First-principles data

According to r²SCAN with HSE06 band edges, crystalline V3TiN4/a-ZrO2, with 4.5 O/nm² at the interface (remark: a learned potential made the glass; doubtful) has a Schottky barrier to the valence band of 2.801 eV.
At the r²SCAN with hybrid band edges level, a-Ba0.7Si0.3O0.95N0.24 on top of GaN (remark: a learned potential made the glass) shows a valence band offset E_v(GaN) − E_v(Ba0.7Si0.3O0.95N0.24) of -0.221 eV.